DFT results

According to r2SCAN, a Zn atom (bonded to 4 O; 3.24 Å from the defect) at an O vacancy holding one H (charge -1; as H on metal; the missing O was bonded to 2 In and 1 Ga; nearest metals Ga at 1.5 Å, In at 1.8 Å, In at 2.3 Å, Zn at 3.1 Å and Zn at 3.2 Å) in amorphous InGaZnO4 (cooled at 3 K/ps) (remark: not checked against measurements; a learned potential made the glass; it may ionize in a larger cell; metals trap two of the electrons, and in HSE06 such forms are almost never as stable as charge +1; without the cell's charged background, about 0.2 eV higher per unit of positive charge; with the core hole its sign may differ) has a ΔE_B(Zn 1s, initial state) with respect to the pristine-film Zn average of 0.10 eV and an initial-state Zn 1s core-level binding energy shift relative to the same atom in the defect-free structure of -0.14 eV.